First-principles data

CaZrTeO6 (P312) by HSE → formation energy -2.4 eV/atom